Calculated properties

Nd(NH$_2$SO$_3$)$_3$·2H$_2$O (P-1, triclinic); r2SCAN+rVV10; elastic stiffness C44 16.9 GPa; elastic stiffness C55 21.5 GPa; elastic stiffness C66 11.5 GPa; elastic stiffness C14 -5.8 GPa; elastic stiffness C15 4.3 GPa; elastic stiffness C16 -2.6 GPa